Simulation summary

NiRuGeSi [#11], (010) biaxial strain, ε∥ = +4.5%, ε⊥ = 0 by GGA-PBEsol -> theoretical bandgap 0.0 eV
PtNi3GeSi3 [Pm] by GGA-PBEsol -> shortest Pt–X distance (X in the first shell) 2.370 angstrom, longest Pt bond length in the first coordination shell 2.828 angstrom
SnAl₂SrO₆ [#44] by MACE-MPA-0 (machine-learned potential) -> mean atomic volume 11 A^3/atom
orthorhombic MnLaO₃, +1.6% biaxial strain parallel to (001) by TPSS -> net spin moment 0.8 μB per atom
SnCdSeTe [#46] by SevenNet-0 (machine-learned potential) -> mean atomic volume 30 A^3/atom
ZrWSi₂ [#26] by SevenNet-0 (machine-learned potential) -> mean atomic volume 16 A^3/atom
SiWO₅ [#107] by MACE-MPA-0 (machine-learned potential) -> lowest zone-centre optic mode frequency (negative when imaginary) -191.9 cm-1
Cd3ZnSe2Te2 [P3m1], -1.5% uniaxial strain along [0001] by Stillinger-Weber (force field) -> mean atomic volume 29 A^3/atom
Bi₂AuAgK₄ [#12], +0.5% biaxial strain parallel to (100) by SevenNet-0 (machine-learned potential) -> strain energy 0.124 meV per atom, mean in-plane normal stress in the tension-positive convention 0.107 GPa
GaIn₂PAs₂ [#156] by RPBE -> theoretical bandgap 0.0 eV
VNbO4 [P-4m2] by GGA-PBEsol -> volumetric mass density 5.865 g/cm3, average distance from each atom to its closest neighbor 1.960 angstrom, a-axis length 3.418 angstrom, lattice parameter c 5.037 angstrom, mean distance between the vanadium site and the 4 closest atoms 1.968 angstrom
ZrCo₂Si₂ [#139], -1% biaxial strain parallel to (001) by SevenNet-l3i5 (machine-learned potential) -> strain energy 2.096 meV per atom, mean in-plane normal stress in the tension-positive convention -2.489 GPa
ZrSiTe [#129] by optB88-vdW -> elastic modulus C33 40.33 GPa, elastic modulus C44 27.32 GPa, Poisson's ratio νH in the Hill approximation 0.193, vL (polycrystal) 4.158 km s⁻¹, speed of sound (shear waves, polycrystal) 2.565 km s⁻¹, Debye characteristic temperature from elastic data 295.4 K
NbSSe, sheet by LDA -> WF 5.9 eV
GaAlSc₂Mg₂O₈ [#6], -0.8% uniaxial deformation along [100] by LDA -> longest Ga bond length in the first coordination shell 1.928 angstrom, mean lateral strain ε_lat 0.274 %
ordered W₀.₆Mo₀.₄Si₂ [#12], -0.5% uniaxial deformation along [001] by vdW-DF-C09 -> density of electronic states g(E) within roughly 0.4 eV on either side of the Fermi level 0.117 states/eV per atom